## orthorhombic Pd4BiAs3 (Imm2)
r2SCAN results
zz component of the Bi electric-field-gradient tensor in its principal axis system: -16.1 ×10²¹ V/m²
EFG asymmetry parameter η at the Bi site: 0.68
magnitude of C_Q(Bi): 164 MHz
Bi NQR frequency ν_NQR (highest line): 26.3 MHz

## monoclinic FeRuAl2 (P2/m)
r2SCAN results
zz component of the Fe electric-field-gradient tensor in its principal axis system: 2.12 ×10²¹ V/m²
EFG asymmetry parameter η at the Fe site: 0.80
zz component of the Ru electric-field-gradient tensor in its principal axis system: 1.47 ×10²¹ V/m²
EFG asymmetry parameter η at the Ru site: 0.40
magnitude of C_Q(Ru): 16.3 MHz
Ru NQR frequency ν_NQR (highest line): 4.75 MHz

## trigonal AgMgF6 (P-31c)
r2SCAN results
zz component of the F electric-field-gradient tensor in its principal axis system: 25.1 ×10²¹ V/m²
EFG asymmetry parameter η at the F site: 0.12

## rhombohedral Sc3CrS6 (R-3)
r2SCAN results
zz component of the Cr electric-field-gradient tensor in its principal axis system: -0.69 ×10²¹ V/m²
EFG asymmetry parameter η at the Cr site: 0.00
magnitude of C_Q(Cr): 2.49 MHz
Cr NQR frequency ν_NQR (highest line): 1.24 MHz
zz component of the S electric-field-gradient tensor in its principal axis system: 5.17 ×10²¹ V/m²
EFG asymmetry parameter η at the S site: 0.40

## hexagonal Ti2Fe3Si (P63/mmc)
r2SCAN results
zz component of the Si electric-field-gradient tensor in its principal axis system: -2.61 ×10²¹ V/m²
EFG asymmetry parameter η at the Si site: 0.00

## tetragonal Ca2Ni3PdSb4 (P-4m2)
r2SCAN results
zz component of the Ca electric-field-gradient tensor in its principal axis system: 0.47 ×10²¹ V/m²
EFG asymmetry parameter η at the Ca site: 0.11
magnitude of C_Q(Ca): 0.462 MHz
Ca NQR frequency ν_NQR (highest line): 0.099 MHz
zz component of the Pd electric-field-gradient tensor in its principal axis system: 0.57 ×10²¹ V/m²
EFG asymmetry parameter η at the Pd site: 0.00

## tetragonal RbLi2CuSe2 (I4/mmm)
r2SCAN+rVV10 results
zz component of the Se electric-field-gradient tensor in its principal axis system: 9.16 ×10²¹ V/m²
EFG asymmetry parameter η at the Se site: 0.00

## tetragonal BaPtAgSb2 (P4/nmm)
r2SCAN+rVV10 results
zz component of the Ba electric-field-gradient tensor in its principal axis system: 3.54 ×10²¹ V/m²
EFG asymmetry parameter η at the Ba site: 0.00
magnitude of C_Q(Ba): 20.2 MHz
Ba NQR frequency ν_NQR (highest line): 10.1 MHz
zz component of the Ag electric-field-gradient tensor in its principal axis system: -1.95 ×10²¹ V/m²
EFG asymmetry parameter η at the Ag site: 0.01

## hexagonal Hf6AuSn2 (P-62m)
r2SCAN results
zz component of the Sn electric-field-gradient tensor in its principal axis system: 10.7 ×10²¹ V/m²
EFG asymmetry parameter η at the Sn site: 0.00

## orthorhombic HfTaN3 (Pnma)
r2SCAN results
zz component of the Hf electric-field-gradient tensor in its principal axis system: -24.8 ×10²¹ V/m²
EFG asymmetry parameter η at the Hf site: 0.46
magnitude of C_Q(Hf): 2018 MHz
Hf NQR frequency ν_NQR (highest line): 423 MHz
zz component of the Ta electric-field-gradient tensor in its principal axis system: -21.9 ×10²¹ V/m²
EFG asymmetry parameter η at the Ta site: 0.99

## rhombohedral AgAuSn6 (R-3)
r2SCAN results
zz component of the Ag electric-field-gradient tensor in its principal axis system: 6.26 ×10²¹ V/m²
EFG asymmetry parameter η at the Ag site: 0.01
zz component of the Sn electric-field-gradient tensor in its principal axis system: -6.48 ×10²¹ V/m²
EFG asymmetry parameter η at the Sn site: 0.12

## tetragonal FePd12Ag3 (P4/mmm)
r2SCAN results
zz component of the Fe electric-field-gradient tensor in its principal axis system: -1.05 ×10²¹ V/m²
EFG asymmetry parameter η at the Fe site: 0.00